Computed values

## Na-Pd-In compound Na3Pd3In2 (P-62m)
r2SCAN results
permittivity at 633 nm (ε1): -2.0
permittivity at 633 nm (ε2): 11

## W2CrMn3 (R-3m)
r2SCAN results
permittivity at 633 nm (ε1): 8.0
permittivity at 633 nm (ε2): 35

## magnesium iridium aluminum silicide (Mg4Ir2AlSi) (P-6m2)
r2SCAN results
permittivity at 633 nm (ε1): 3.5
permittivity at 633 nm (ε2): 11

## Ti-Pt-Zn compound TiPtZn (P-62m)
r2SCAN results
permittivity at 633 nm (ε1): -0.22
permittivity at 633 nm (ε2): 27

## Fe-Ni compound FeNi3 (R-3m)
r2SCAN results
permittivity at 633 nm (ε1): -9.5
permittivity at 633 nm (ε2): 23

## Ni-Al compound Ni5Al (Cmmm)
r2SCAN results
permittivity at 633 nm (ε1): -11
permittivity at 633 nm (ε2): 23

## Ca-Mg-Ga compound CaMg4Ga2 (Cmmm)
r2SCAN results
permittivity at 633 nm (ε1): -12
permittivity at 633 nm (ε2): 22

## NbMnB4 (P6/mmm)
r2SCAN results
permittivity at 633 nm (ε1): -0.93
permittivity at 633 nm (ε2): 20